Simulation summary

Calculations on the band of the O-H stretch of hydrogen-bonded OH bonded to two Zn (one mode per cell) at the reacting site after the step O-HfCl3* + H2O → O-HfCl2(OH)* + HCl (earlier: HfCl4 binds at O-H and loses Cl as HCl) on amorphous InGaZnO4 slab bearing 6.9 OH per square nanometer of surface (1.2 nm² cell) with r²SCAN+rVV10 (remark: such values missed their lab check in r2SCAN+rVV10; one small patch, and a learned potential made the glass; other bonds also changed, which the equation doesn't show; the product may have lower forms) yield a harmonic vibrational wavenumber ν̃ of 3561 cm-1 and a harmonic frequency with H replaced by D of 2593 cm-1.

Calculations on the band of the umbrella of CH3 bonded to C (one mode per cell) at the reacting site after the step O-MoCl4* + BEt3 → O-MoEtCl3* + BEt2Cl (earlier: MoCl5 binds at O-H and loses Cl as HCl) on hydroxylated α-cristobalite SiO2(101) (single silanols, 4.9 OH/nm²) (1.6 nm² cell) with r²SCAN+rVV10 (remark: such values missed their lab check in r2SCAN+rVV10; the product may have lower forms) yield a harmonic vibrational wavenumber ν̃ of 1368 cm-1 and a harmonic frequency with H replaced by D of 1030 cm-1.

Calculations on the band of the scissor of NH2 bonded to Si (3 modes per cell) at the reacting site after the step N-H* + HfBr4 → N-HfBr3* + HBr on NH2/NH-terminated β-Si3N4(0001) (6.0 NH2 nm⁻², 6.0 NH nm⁻²) (1.5 nm² cell) with r²SCAN+rVV10 (remark: such values missed their lab check in r2SCAN+rVV10; the product may have lower forms) yield an intensity-weighted average harmonic wavenumber of 1567 cm-1 and a harmonic frequency with H replaced by D of 1171 cm-1.

With r²SCAN+rVV10, we obtain for a loss peak (mostly the O-H stretch of OH bonded to two Al; the lower in wavenumber of 2 such) in the infrared difference spectrum (after less before, reacting groups only, field normal to the surface, 20 cm-1 line width) of the step O-H* + Si(nPr)Cl3 → O-Si(nPr)Cl2* + HCl on OH-terminated α-Al2O3(0001) with 15.3 bridging OH nm⁻² (1.4 nm² cell) (remark: such values missed their lab check in r2SCAN+rVV10; the product may have lower forms) a harmonic vibrational wavenumber ν̃ of 3809 cm-1.

With DFT-r2SCAN, we obtain for the B_Ga–Li_Ga pair in wurtzite gallium nitride (P63mc) (charge -1, C1 symmetry, local vibrational mode: the 7th highest of 9, in a phonon gap) (remark: its lab check passed, but had no case like this) an ω_harm of 411 cm-1 and a harmonic vibrational wavenumber after ⁷Li → ⁶Li substitution of the defect Li atom of 418 cm-1.

With r²SCAN+rVV10, we obtain for a gain peak (mostly the antisymmetric deformation of CH3 bonded to N; the lower in wavenumber of 2 such) in the infrared difference spectrum (after less before, reacting groups only, field normal to the surface, 20 cm-1 line width) of the step Si-H* + Hf(NEtMe)4 → Si-Hf(NEtMe)3* + HNEtMe on (2×1)-reconstructed Si(100) surface with each dimer atom capped by a single H (1.2 nm² cell) (remark: the product may have lower forms) a harmonic vibrational wavenumber ν̃ of 1466 cm-1.

With rev-vdW-DF2, we obtain for the band of the antisymmetric deformation of CH3 bonded to Si (2 modes per cell) at the reacting site after the step SiH3CH3(g) → SiH2CH3* + H* (at the two atoms of one dimer (bare Ge and bare Ge)) on clean Ge(001)-2×1 (2.6 nm² cell) (remark: the product may have lower forms) an intensity-weighted average harmonic wavenumber of 1398 cm-1.

With rev-vdW-DF2, we obtain for the band of the twist of NH2 bonded to two Hf (mixed with the wag of NH2 bonded to two Hf; one mode per cell) at the reacting site after the step N-H* + HfCl4 → N-HfCl3* + HCl on aminated monoclinic-phase HfO2(001) surface with 3.8 nm⁻² bridging NH2 plus 3.8 nm⁻² bridging OH (1.1 nm² cell) (remark: such values missed their lab check in r2SCAN+rVV10; the product may have lower forms) a harmonic vibrational wavenumber ν̃ of 684 cm-1.

Calculations on the band of the symmetric C-H stretch of CH2 bonded to C and Ir (one mode per cell) at the reacting site after the step Ru(EtCp)2 → C14H17Ru* + H* (Ru(EtCp)2 dissociates at a C-H bond of an ethyl's CH3) on Ir(111), with a quarter layer of O in fcc hollows (2×2) (1.0 nm² cell) with rev-vdW-DF2 (remark: such values missed their lab check in r2SCAN+rVV10; the product may have lower forms) yield a harmonic vibrational wavenumber ν̃ of 2927 cm-1.

With rev-vdW-DF2, we obtain for the band of the C-C stretch of CH bonded to two C and Pt (mixed with the bend of CH bonded to two C and Pt; the 2nd highest in wavenumber of 3 such; 2 modes per cell) at the reacting site after the step Pt(MeCp)Me3 → Pt(MeCp)Me2* + Me* on ruthenium(0001) carrying a quarter monolayer of oxygen in hcp hollows, (2×2) (1.0 nm² cell) (remark: such values missed their lab check in r2SCAN+rVV10; the product may have lower forms) an intensity-weighted average harmonic wavenumber of 1329 cm-1.

Calculations on the band of the symmetric Mo-C stretch of CH3 bonded to three Mo (mixed with the rock of CH3 bonded to three Mo; one mode per cell) at the reacting site before the step Me* → CH2* + H* (earlier: Me is adsorbed alone) on clean (110) surface of molybdenum (1.1 nm² cell) with DFT-PBEsol (remark: such values missed their lab check in r2SCAN+rVV10) yield a harmonic vibrational wavenumber ν̃ of 396 cm-1.

Calculations on the Li_Al–H_i pair in w-aluminum nitride (charge -1, C3v symmetry, local vibrational mode: the 2nd highest of 2, mostly of atoms other than the defect's H and Li, in a phonon gap) with HSE06 at r²SCAN's lattice (remark: its lab check passed, but had no case like this) yield an ω_harm of 599 cm-1.

With r²SCAN+rVV10, we obtain for the band of the antisymmetric Al-F stretch of F bonded to two Al (one mode per cell) at the reacting site after the step MoF6 → MoF5* + F* on clean (111) surface of aluminum (1.1 nm² cell) (remark: such values missed their lab check in r2SCAN+rVV10; the product may have lower forms) a harmonic vibrational wavenumber ν̃ of 397 cm-1.

Calculations on C on S's site next to F on S's site in 2H-MoS2 (P63/mmc) (2H polytype, at the measured lattice, charge 0, C3v symmetry, local vibrational mode: the 2nd highest of 2, 2-fold degenerate) with DFT-r2SCAN yield an ω_harm of 629 cm-1, a harmonic vibrational wavenumber (fewer displacements, as in the comparison of functionals) of 633 cm-1 and an ω_harm (¹²C → ¹³C at the defect's C) of 606 cm-1.

Calculations on the V_S–H_i pair in zinc-blende ZnS (charge +1, C2v symmetry, local vibrational mode: the 3rd highest of 3, a bend or wag of H across its bonds to Zn and Zn) with DFT-r2SCAN yield an ω_harm of 626 cm-1, a harmonic frequency calculated in the 64-atom host supercell with one k-point of 631 cm-1 and a harmonic wavenumber with deuterium substituted for the hydrogen atom of the defect of 449 cm-1.

Calculations on the Hf_La–N_O pair in hexagonal lanthanum oxide (charge 0, at a 4-fold site of O, C3v symmetry, local vibrational mode: the 2nd highest of 3, mainly a stretch of Hf-N) with PBEsol at r²SCAN's lattice (remark: its lab check passed, but had no case like this) yield an ω_harm of 578 cm-1.